DFT results

rhombohedral AuAg6 (No. 148) | PBEsol | density of states within about 0.2 eV of the Fermi level 0.256 states/eV per atom
epsilon-gallium selenide, neutral gallium-on-selenium antisite (Ga_Se) (site 1 of 2), supercell of 32 atoms, under gallium-rich conditions | PBE+D3 (remark: doubtful: it includes the strain energy of another functional's geometry) | defect formation energy 1.56 eV